Task: estimate the DFT-LDA result for Al<sub>2</sub>CaS<sub>4</sub> (#97) (+0.8% strain applied along the [100] axis).
Answer: electron effective mass 0.48 m_e

Q: What does DFT-LDA give for NiAs-type PtSn?
A: The density of states within about 0.2 eV of the Fermi level is 0.370 states/eV per atom and the mean Fermi velocity is 9.676 10⁵ m/s.

Q: What does HSE06 hybrid DFT give for Ag<sub>3</sub>Mn<sub>3</sub>S<sub>8</sub>V (#166)?
A: The computed band gap is 0.0 eV.

Task: estimate the mBEEF result for Hg<sub>3</sub>S<sub>2</sub>Se<sub>2</sub>Zn (#35) (-1% strain applied along the [100] axis).
Answer: computed smallest direct gap 0.203 eV

Q: What does DFT-LDA give for CdHgSeTe (#42) (remark: doubtful: it includes the strain energy of another functional's geometry)?
A: The energy relative to the P-4m2 order is -0.508 meV/atom.

Task: estimate the r2SCAN meta-GGA result for AlNaTe<sub>2</sub> (#122) (cell parameters taken from AgAlTe<sub>2</sub>).
Answer: computed band gap 3.1 eV

Task: estimate the HSE06 hybrid DFT result for Ni<sub>2</sub>PdTa<sub>3</sub> (#123).
Answer: formation energy -0.2 eV/atom

Q: What does r2SCAN meta-GGA give for CoMgMnPt (#216)?
A: The bulk modulus is 112 GPa.

Task: estimate the PET-OMat-S+D3(BJ) (machine-learned potential) result for C<sub>10</sub>F<sub>8</sub> (#14) (under an applied pressure of 1.5 GPa).
Answer: lowest optical phonon at the zone centre (negative if imaginary) -35.87 cm⁻¹

Q: What does r2SCAN meta-GGA give for Y2HfTiZn12 (P-6m2)?
A: The volume is 17 Å³/atom.

Task: estimate the GGA-PBEsol result for K4Na2SbBi (P-6m2).
Answer: density 2.947 g/cm³, mean distance to the nearest neighbour 3.426 Å, lattice constant a 5.624 Å, lattice constant c 10.97 Å and mean distance from the Sb site to its 11 nearest neighbours 3.569 Å

Q: What does HSE06 hybrid DFT give for BGdPd<sub>3</sub> (#221)?
A: The density of states within about 0.2 eV of the Fermi level is 0.517 states/eV per atom and the spin polarisation near the Fermi level is -3.48 %.